Computed values

r2SCAN + 3- and 4-phonon and isotope scattering gives monoclinic ZrO2 (space group P21/c) (remark: not checked against measurements; the host's anharmonic force constants fit less well than usual) a ⟨τph⁻¹⟩ (1.5 THz, 300 K) of 54 ns⁻¹, a ⟨τph⁻¹⟩ (2 THz, 300 K) of 85 ns⁻¹, a ⟨τph⁻¹⟩ (3 THz, 300 K) of 170 ns⁻¹, a ⟨τph⁻¹⟩ (4 THz, 300 K) of 270 ns⁻¹, a ⟨τph⁻¹⟩ (6 THz, 300 K) of 480 ns⁻¹ and a ⟨τph⁻¹⟩ (8 THz, 300 K) of 680 ns⁻¹.
PBEsol (partly with r2SCAN force constants) + 3- and 4-phonon and isotope scattering gives zinc blende GeSi (modeled as an ordered crystal) (remark: not checked against measurements; the real, disordered material conducts heat much less well) a ⟨τph⁻¹⟩ (0.5 THz, 300 K) of 0.72 ns⁻¹, a ⟨τph⁻¹⟩ (1 THz, 300 K) of 2.0 ns⁻¹, a ⟨τph⁻¹⟩ (1.5 THz, 300 K) of 2.8 ns⁻¹, a ⟨τph⁻¹⟩ (2 THz, 300 K) of 7.5 ns⁻¹, a ⟨τph⁻¹⟩ (3 THz, 300 K) of 34 ns⁻¹ and a ⟨τph⁻¹⟩ (4 THz, 300 K) of 35 ns⁻¹.
PBEsol (partly with r2SCAN force constants) + 3- and 4-phonon and isotope scattering predicts that rutile GeO₂ (remark: not checked against measurements) has a ⟨τph⁻¹⟩ (1.5 THz, 300 K) of 16 ns⁻¹, a ⟨τph⁻¹⟩ (2 THz, 300 K) of 29 ns⁻¹, a ⟨τph⁻¹⟩ (3 THz, 300 K) of 55 ns⁻¹, a ⟨τph⁻¹⟩ (4 THz, 300 K) of 95 ns⁻¹, a ⟨τph⁻¹⟩ (6 THz, 300 K) of 220 ns⁻¹ and a ⟨τph⁻¹⟩ (8 THz, 300 K) of 240 ns⁻¹.
r2SCAN + 3- and 4-phonon and isotope scattering predicts that zinc-blende InP (space group F-43m) (remark: not checked against measurements) has a ⟨τph⁻¹⟩ (0.5 THz, 300 K) of 1.3 ns⁻¹, a ⟨τph⁻¹⟩ (1 THz, 300 K) of 5.3 ns⁻¹, a ⟨τph⁻¹⟩ (1.5 THz, 300 K) of 5.8 ns⁻¹, a ⟨τph⁻¹⟩ (2 THz, 300 K) of 20 ns⁻¹ and a ⟨τph⁻¹⟩ (3 THz, 300 K) of 29 ns⁻¹.
r2SCAN + 3- and 4-phonon and isotope scattering predicts that monoclinic HfO₂ (space group #14) (remark: not checked against measurements; the host's anharmonic force constants fit less well than usual) has a ⟨τph⁻¹⟩ (1.5 THz, 300 K) of 40 ns⁻¹, a ⟨τph⁻¹⟩ (2 THz, 300 K) of 61 ns⁻¹, a ⟨τph⁻¹⟩ (3 THz, 300 K) of 120 ns⁻¹, a ⟨τph⁻¹⟩ (4 THz, 300 K) of 180 ns⁻¹, a ⟨τph⁻¹⟩ (6 THz, 300 K) of 330 ns⁻¹ and a ⟨τph⁻¹⟩ (8 THz, 300 K) of 670 ns⁻¹.
PBEsol (partly with r2SCAN force constants) + 3- and 4-phonon and isotope scattering predicts that GaP (remark: not checked against measurements) has a ⟨τph⁻¹⟩ (0.5 THz, 300 K) of 0.69 ns⁻¹, a ⟨τph⁻¹⟩ (1 THz, 300 K) of 3.6 ns⁻¹, a ⟨τph⁻¹⟩ (1.5 THz, 300 K) of 3.5 ns⁻¹, a ⟨τph⁻¹⟩ (2 THz, 300 K) of 5.6 ns⁻¹ and a ⟨τph⁻¹⟩ (3 THz, 300 K) of 32 ns⁻¹.
HSE06 (partly with r2SCAN force constants) + 3- and 4-phonon and isotope scattering gives wurtzite BeO (space group P63mc) (remark: not checked against measurements) a ⟨τph⁻¹⟩ (3 THz, 300 K) of 12 ns⁻¹, a ⟨τph⁻¹⟩ (4 THz, 300 K) of 22 ns⁻¹, a ⟨τph⁻¹⟩ (6 THz, 300 K) of 51 ns⁻¹, a ⟨τph⁻¹⟩ (8 THz, 300 K) of 75 ns⁻¹, a ⟨τph⁻¹⟩ (12 THz, 300 K) of 73 ns⁻¹ and a ⟨τph⁻¹⟩ (16 THz, 300 K) of 85 ns⁻¹.